La4AlGa3 (C2/m, no. 12) by PET-OMAD-S (machine-learned potential) => enthalpy of formation -0.60 eV per atom
TaNiAl2, thin (110)-oriented layer, ~8 Å thick, indexed on the ordered crystal's axes by DFT (PBEsol) => calculated band gap E_g 0.00 eV
Ga4AlP3As2 (R3m), (11-20) surface, 5.9 Å film by r2SCAN meta-GGA => VBM depth below vacuum 5.56 eV
KYIn2Br6 (R3), neutral Y-on-In antisite (site 2 of 2), 30-atom cell by MS0 => net spin magnetization integrated over the cell 2 Bohr magnetons, largest single-site spin moment (m_max) 0.589 Bohr magnetons